* orthorhombic VZrP (Pnma), neutral vanadium on the phosphorus site, simulation box of 24 atoms: r²SCAN mean outward relaxation of the nearest neighbours around the defect 0.030 Å, maximum host-atom displacement 0.088 Å
* hexagonal MoWS₂Se₂ (P-6m2), As(S), (0001) biaxial strain ε∥ = +1.5% (ordered-cell indexing), 12.5% As: PBE+D3(BJ) a 3.262 Å, c lattice constant 12.21 Å, mean dopant-site bond length (CN = 3) 2.542 Å, relative change in mean atomic volume -1.116 %